Q: What does r2SCAN give for complex of one Si atom on an W site and one W vacancy in WSi2 (space group I4/mmm) (remark: not checked against measurements; a lower path may exist)?
A: The migration volume (along c) is 15.4 Å³, the Vineyard attempt frequency (along c) is 17 THz and the magnitude of the saddle's imaginary frequency (along c) is 1.8 THz.